Simulation summary

Q: What does r2SCAN give for the substitutional Ta-Ta pair on Cu sites in Cu in No. 225 (cell with 108 lattice sites, actual separation 4.42 Å, nominal site separation 4.37 Å, 2 mutual host neighbours)?
A: The atomic magnetic moment of tantalum is 0.00 μB.